First-principles data

Q: What does RPBE//rev-vdW-DF2 give for the reaction Cu(hfac)(cod)(g) + 4 O2(g) + 5/3 NH3(g) → Cu(s) + cod(g) + 5 CO2(g) + 5/6 N2(g) + 6 HF(g) (cod: 1,5-cyclooctadiene, hfac: hexafluoroacetylacetonate) (remark: this method missed its lab check, putting depositions too far uphill)?
A: The ΔE_elec of reaction is -19.05 eV, the thermodynamic driving force as ΔG of reaction at 200 °C, each gas at 1 bar is -23.53 eV, the thermodynamic driving force as ΔG of reaction at 300 °C, each gas at 1 bar is -24.41 eV and the thermodynamic driving force as ΔG of reaction at 400 °C, each gas at 1 bar is -25.30 eV.